First-principles data

| Crystal | Space group | System | Method | Remark | Result |
|---|---|---|---|---|---|
| tetragonal (P42/nmc) Hf₀.₅Zr₀.₅O₂ co-doped with La on 6.25% and Sc on 6.25% of the cation sites, with compensating vacancies on 3.12% of the O sites | - | no applied stress, one SQS realization with cell contents Hf₁₄Zr₁₄La₂Sc₂O₆₂ | r²SCAN+rVV10 | this method missed its lab check; the polar phase is strongly distorted | energy above the polar orthorhombic phase (Pca2_1) -1.3 meV per formula unit |
| wurtzite GaN | - | fluorine–vacancy defect pair (F_{N}–v_{Ga}), charge +2, spin 3/2, about Cs symmetry, nucleus: Ga with 4 N at 1.93 to 1.94 Å, 1.93 Å from the atom with the most spin, mean of 2 alike, the higher in isotropic coupling's size of 2 such | HSE06 | a state with opposed spins is lower; the ground state is unsure; the isotropic part lacks core polarization | smallest-magnitude principal value of the ⁶⁹Ga hyperfine tensor -35.8 MHz; intermediate-magnitude principal value of the ⁶⁹Ga hyperfine tensor -35.8 MHz; ⁶⁹Ga principal hyperfine coupling constant (largest in magnitude) -37.0 MHz |
| gaseous VOF2 | - | name: difluorooxovanadium | ωB97X-D3(BJ) | - | Hirshfeld atomic charge of V 0.77 e; Hirshfeld atomic charge of O -0.29 e; Hirshfeld partial charge on each fluorine atom -0.24 e; net Hirshfeld spin population at the V site 1.04; net Hirshfeld spin population at the O site -0.06; unpaired spin population on each fluorine from Hirshfeld analysis 0.01 |
| nucleophilic cleavage by F⁻ of the Si–N bond in the Si(OH)F₂-NHSiH₃ cluster model of Si3N4 in aqueous media | - | explicit solvation by 3 further H2O, 1 mol dm⁻³ etchant, by an associative mechanism | PBE0-D3(BJ)/SMD//B3LYP-D4 | this method missed its lab check | ΔG(INT3, adduct) vs. separated reactants at 25 °C -0.7 kJ/mol; fourth transition-state free energy with respect to infinitely separated reactants (silicon–nitrogen bond cleavage, 25 °C) 11.7 kJ/mol; ΔG(separated reactants → product complex) at 25 °C -28.1 kJ/mol |
| SmScO₃ perovskite | - | Pnma, fully optimized at zero pressure | r²SCAN+rVV10 | not checked against measurements; 4f levels left out | O contribution to the valence band maximum 0.96; CBM Sc fraction 0.80; CBM Sm fraction 0.11; CBM O fraction 0.09 |
| amorphous InGaZnO4 (cooled at 270 K/ps) | - | Zn atom (bonded to 5 O at 1.97 to 2.28 Å), defect-free, quenched sample 7 | HSE06 on r²SCAN geometries | such values missed their lab check; a learned potential made the glass | C_Q(⁶⁷Zn) -15.8 MHz |
| alpha-cristobalite SiO₂(101) with 4.9 surface NH₂ sites/nm² | - | RuO4 adsorbed, 1.63 nm² supercell | transition-state theory on HSE06-D3(BJ)//r²SCAN+rVV10 | not checked against measurements; the slab has a lower form; the surface is metastable, as it has a lower form | Arrhenius activation energy of molecular desorption at 250 °C 0.36 eV; log10 of the rate coefficient for molecular desorption in s⁻¹ at 150 °C 11.4; log10 of the rate coefficient for molecular desorption in s⁻¹ at 250 °C 12.3; log10 of the rate coefficient for molecular desorption in s⁻¹ at 350 °C 12.8 |
| surface reaction SiH₂CH₃_ads → CH₃_ads + SiH₂_ads on tetragonal WSi₂(112), Si termination | - | - | rev-vdW-DF2 | this method missed its lab check | E_TS − E_IS, with the adsorbed reactant as initial state 0.85 eV |
| the gas-phase ligand exchange Ti(CH3CH(CH3)O)4 + AlH3 → TiH(CH3CH(CH3)O)3 + AlH2(CH3CH(CH3)O) | - | - | collision-limit rate theory on ωB97M-V//ωB97X-D3(BJ) | not checked against measurements; no saddle was found, and the real rate may be far lower; the pair may be trapped as a complex | log10 of an upper bound on the high-pressure-limit rate coefficient in cm³ molecule⁻¹ s⁻¹ at 100 °C -9.4; log10 of an upper bound on the high-pressure-limit rate coefficient in cm³ molecule⁻¹ s⁻¹ at 200 °C -9.3; log10 of an upper bound on the high-pressure-limit rate coefficient in cm³ molecule⁻¹ s⁻¹ at 300 °C -9.3; log10 of an upper bound on the high-pressure-limit rate coefficient in cm³ molecule⁻¹ s⁻¹ at 400 °C -9.3 |
| bare Ru(0001) versus methylated amorphous SiO2 (a model of SiOCH), with 2.8 Si-CH3 and 1.4 OH per nm² | - | initial uptake of bis(ethylcyclopentadienyl)ruthenium after the inhibitor hexamethyldisilazane (100 Pa; a layer with a one-molecule gap in each cell wherever it stays, which leaves SiOCH with none), precursor at 10 Pa | transition-state theory on r²SCAN+rVV10 (no better than guessing on published processes) | this method missed its lab check on sticking probabilities; first steps on ideal surfaces, not a film's selectivity; one patch of a glass that a learned potential made; the limits are for a further step that takes 1 s or no time; the slab may have a lower form; this approach missed its lab check on selectivity; uptake on Ru(0001) may be too high; uptake on SiOCH may be too high | lower limit of log_10[R_uptake(Ru(0001))/R_uptake(SiOCH)] at 150 °C 18.8; upper limit of log10(R_Ru(0001)/R_SiOCH) for uptake at 150 °C 22.8 |
| aqueous oxidation of the Si-P bond of SiH2(OH)-PH2 (a cluster model of phosphorus-doped silicon) by peracetic acid | - | 1 M etchant, +3 explicit H2O, multi-step oxidation | ωB97M-V/SMD//B3LYP-D4 | this method missed its lab check; B3LYP-D4 and ωB97M-V disagree, so the saddle may be misplaced | Gibbs free energy barrier at 25 °C (largest rise from the reactants or any preceding minimum) 93.5 kJ/mol; log10 of the pseudo-first-order Eyring rate constant per bond in s⁻¹ at 25 °C and 1 mol/L etchant -3.6; log10 of the dilute-limit bimolecular TST rate constant per bond in M⁻¹ s⁻¹ at 25 °C -3.6 |
| CaPdAl | Pbcm | structure optimized with r2SCAN, axes chosen so that b > a > c | LAK + Boltzmann transport with a constant mean free path | the same calculation in r2SCAN missed its lab check; so anisotropic that a polycrystal's value can lie far from the mean | ordinary R_H at 295 K (H ∥ a, low-field limit, negative if electron-like) 0.514 ×10⁻¹⁰ m³/C; 295 K ordinary Hall coeff. (low field, B along b, − for electrons, + for holes) -8.52 ×10⁻¹⁰ m³/C; ordinary Hall resistivity per unit field ρ_H/B at 295 K for weak B along c (negative for electron-like conduction) -9.52 ×10⁻¹⁰ m³/C; low-field ordinary Hall constant at 295 K, averaged over field directions (positive if hole-like) -5.84 ×10⁻¹⁰ m³/C |
| Mo(110), with half a layer of O in threefold hollows (2×1) | - | O atom (in OH; bonded to H, and to 3 Mo of the surface; one of 2 alike) of reacted H2O2 (split into 2 × OH (on Mo)), coverage 0.89 per nm² | PBEsol ΔSCF on r²SCAN+rVV10 geometries | not checked against measurements; other products may be lower | vacuum-referenced O 1s binding-energy shift ΔE_b (adsorbate-free work function φ added) from O attached to H and O in gaseous H₂O₂ -3.57 eV |
| the gas-phase dissociation Si(nPr)Cl → SiCl + nPr | - | - | r²SCAN-D4//ωB97X-D3(BJ) | not checked against measurements | dissociation energy at 0 K 2.70 eV |
| intermediate of the gas-phase ligand exchange TaCl5 + Al(N(CH3)2)3 → Ta(N(CH3)2)Cl4 + Al(N(CH3)2)2Cl | - | S = 0, new bonds formed and old bonds not yet broken | ωB97X-D3(BJ) | - | Ta–Cl distance (bond broken in the reaction) 2.53 Å; MBO of the Ta–Cl bond that breaks in the reaction 0.62; Al–N distance (bond broken in the reaction) 1.98 Å; MBO of the Al–N bond that breaks in the reaction 0.58; r_Ta–N (bond formed during the reaction) 2.21 Å; Mayer bond order (MBO) of the Ta–N bond created during the reaction 0.67 |
| decomposition of surface-bound CH₃OH to surface-bound CH₂OH and H on Rh(111) with 9.9 coadsorbed CO per nm² | - | surface cell area 1.01 nm² | harmonic transition-state theory on rev-vdW-DF2 | this method missed its lab check on clean surfaces' barriers; the barrier may be too high, as the path starts above the reactants' lowest state | log10 of the forward rate coefficient in s⁻¹ at 200 °C 4.8; log10 of the forward rate coefficient in s⁻¹ at 300 °C 6.2; log10 of the forward rate coefficient in s⁻¹ at 400 °C 7.3; log10 of the backward rate constant in site⁻¹ s⁻¹ at 300 °C and unit coverages 10.9 |